compound, symmetry, lab value, theory, result
Sr2PdAl3, R-3m, -, DFT (r2SCAN), resistivity times mean free path along worst axis 16.3 ×10⁻¹⁶ Ω m²
cubic aluminium antimonide, F-43m, "refractive index = 3.4 (zincblende, 300 K), electronic permittivity = 10.2 (cubic)", r2SCAN+rVV10 shifted to the HSE06 gap, refractive index at long wavelengths 3.16; electronic permittivity 10.0; refractive index at 589 nm 3.69; onset of direct absorption at 1 per μm 2.37 eV; calculated onset above band gap 0.61 eV; onset of direct absorption at 10 per μm 2.84 eV
BaAuZn2Ga, I4mm, -, DFT (r2SCAN), unscreened plasma energy of free electrons 4.18 eV; least unscreened plasma energy over polarisations 4.09 eV; lowest plasmon 10.31 eV; plasmonic quality −ε1/ε2 at 633 nm 0.27; sunlight absorbed by an opaque piece 36 %; daylight through a 10 nm film 21 %
Ruddlesden–Popper Li2La2Ti3O10, -, -, DFT (r2SCAN), bulk over shear modulus 1.64; longitudinal sound speed 6.84 km/s; transverse sound speed 3.97 km/s; mean sound speed 4.40 km/s; Debye temperature 581 K; minimum lattice thermal conductivity 1.6 W/(m K)
orthorhombic ScCuGe2, Cmcm, -, DFT (r2SCAN), energy of formation -0.35 eV/atom
tetragonal Ag5Ga3, P-4m2, -, DFT (r2SCAN), states at the Fermi level per eV per atom of its element (Ag 4d) 0.055; states at the Fermi level per eV per atom of its element (Ga 4s) 0.12; states at the Fermi level per eV per atom of its element (Ga 4p) 0.39
RbMnSb, P4/nmm, -, hybrid DFT (HSE06), calculated least direct gap 1.75 eV; calculated band gap with spin-orbit coupling 1.65 eV
orthorhombic BaMg7Zn5, Imm2, -, DFT (r2SCAN), "electrons per atom (filled shells, Ba 5p) 6.0; band centre from the Fermi level (filled shells, Ba 5p) -13.49 eV; electrons per atom (filled shells, Zn 3d) 10; band centre from the Fermi level (filled shells, Zn 3d) -7.46 eV"
rhombohedral ordered Sr0.5Ca0.5AgCl3, R3, -, r2SCAN+rVV10 shifted to the HSE06 gap, refractive index at long wavelengths 1.77; electronic permittivity 3.14; refractive index at 589 nm 1.80; birefringence at long wavelengths 0.005; birefringence at 589 nm 0.004; Abbe number 38
tetragonal Ta5Cr4Fe, P4/mmm, -, DFT (r2SCAN), states at Fermi level with spin-orbit coupling 0.65 per eV per atom; cohesive energy with spin-orbit coupling 5.58 eV/atom
monoclinic Rb2La2USe6, C2/m, -, r2SCAN+rVV10, net moment 0.00 μB/atom
cubic Li4CeCu3F12, Im-3, -, r2SCAN+U, reflectance (450 nm) 6 %; reflectance (550 nm) 6 %; reflectance (633 nm) 6 %; reflectance (650 nm) 6 %
YbHfO3, Pnma, -, DFT (r2SCAN), "electrons per atom (filled shells, Yb 5d) 0.9; band centre from the valence band top (filled shells, Yb 5d) -6.65 eV; electrons per atom (filled shells, Yb 4f) 13.8; band centre from the valence band top (filled shells, Yb 4f) -0.09 eV; electrons per atom (filled shells, Hf 5d) 1.8; band centre from the valence band top (filled shells, Hf 5d) -7.15 eV"
cubic HfPdPtIn, F-43m, -, DFT (r2SCAN), bulk modulus 174 GPa
rhombohedral V2InC, R-3m, -, DFT (r2SCAN), interband ε2 (3 eV) 15; interband ε2 (5 eV) 11
monoclinic CsTlPb, Cm, -, DFT (r2SCAN), interband ε2 (0.5 eV) 0.18; interband ε2 (0.75 eV) 1.7; interband ε2 (1 eV) 6.9; interband ε2 (1.25 eV) 7.8; interband ε2 (1.5 eV) 7.3; interband ε2 (2 eV) 11